DFT results

compound; symmetry; system; theory; average outward movement of the atoms coordinating the defect site [Å]; largest displacement magnitude among host-lattice atoms [Å]
Zr2AlN; P6_3/mmc; neutral V(N), cell size N_atoms = 32; PBE; 0.059; 0.060
Sn2GeSiO8; C2; neutral Si(Sn), cell size N_atoms = 24; r2SCAN; -0.320; 0.373
GaB5As6; Cm; neutral V(B) (site 3 of 5), cell size N_atoms = 36; PBE; -0.067; 0.385
TaZrS4; P2/m; neutral Ta(Zr), cell size N_atoms = 24; r2SCAN+D3(BJ); -0.059; 0.122